{"formula": "Ce2OsAl3", "sg": "R-3m", "xc": "GGA-PBE", "volume [Å³/atom]": 19}